Crystal  Space group  Case  Functional  Shortest La···La pair distance d_min [Å]
LaMo11Ir4  Immm  short dopant–dopant distance  DFT-r2SCAN  2.691
LaY5Ta2O14  P1  close pair  DFT-HSE06  3.738